Computed values

| Formula | Space group | Functional | Coupled-cluster CCSD(T) lattice energy E_latt [kJ/mol] |
|---|---|---|---|
| CNCl | Pmmn | CCSD(T) on pairs of molecules (with Hartree-Fock, MP2 and D4 for the rest) | 43.5 |